Simulation summary

PBEsol predicts that the point defect Li_Ga (site 4 of 4) in Al3Ga7 (space group P-1) (1 in 28) (remark: doubtful: the cells may differ in a second way, such as a distortion that only some of them made, so their differences needn't come from the stated change) has a substitution energy of -0.6 eV.
MVS gives a (100)-oriented Pd4Pt4Mg surface (space group I4/mmm) (8.3 Å film) a work function of 4.8 eV.
r2SCAN predicts that the point defect V_C× (site 1 of 2) in Y8C4Bi (space group C2/m) (26-atom cell, from the pure elements) has a defect formation energy of 1.4 eV.
HSE06 gives a (100)-oriented Pd4Nb surface (space group I4/m) (6.2 Å film) a work function of 4.4 eV.
PBEsol predicts that a (001)-oriented CoVAs surface (space group Pnma) (13.7 Å film) (remark: doubtful) has a calculated band gap of 0.0 eV.
vdW-DF-C09 predicts that the point defect Co_Ni in Cu2NiPt (space group I4/mmm) (1 in 8) (remark: doubtful) has a spin polarisation near the Fermi level of -17.33 % and a net spin moment of the cell of 3.521 μB.
PET-MAD-S 1.6 (machine-learned potential) predicts that the point defect Ge_C in AlRuZr4C2 (space group P-6m2) (1 in 8) has a substitution energy of 2.9 eV.
vdW-DF gives the point defect V_Ti× in natisite-type TiNa2GeO5 (36-atom cell) a net spin moment of the cell of 4 μB and a largest spin moment on one atom of 1.326 μB.
HSE12s gives the point defect As_P in ZrAgPO5 (space group C2/c) (1 in 4) a calculated widest gap near the Fermi level of 4.823 eV and a calculated gap between filled and empty levels of 4.823 eV.
PBEsol predicts that a (010)-oriented ZnCdSSe surface (space group Pm) (14.1 Å film) has an electron affinity of 4.2 eV.
r2SCAN predicts that a (010)-oriented Sn3Pd2RhYLa2 surface (space group Amm2) (19.6 Å film) has a density of states within about 0.2 eV of the Fermi level of 0.452 states/eV per atom.
optB86b-vdW gives the point defect C_Si× in V2CSi (space group P6_3/mmc) (32-atom cell, from the pure elements) (remark: doubtful: it includes the strain energy of another functional's geometry) a defect formation energy of 2.5 eV.
PBEsol gives a (110)-oriented CrW4Ta3 surface (space group P4/mmm) (8.9 Å film) a work function of 4.8 eV.
r2SCAN+D3(BJ) predicts that the point defect V_Te× (next to 3 Sb) in ScSbSeTe2 (space group C2/m) (30-atom cell, from the pure elements) has a defect formation energy of 1.5 eV.
sX-LDA predicts that a (100)-oriented Al2CaTe4 surface (space group I422) (4.0 Å film) has an ionization energy of 6.0 eV.
r2SCAN+rVV10 gives the point defect Cu_Co× in CuCo2Ta (space group P4/mmm) (32-atom cell, from the pure elements) (remark: doubtful: it includes the strain energy of another functional's geometry) a defect formation energy of 1.1 eV.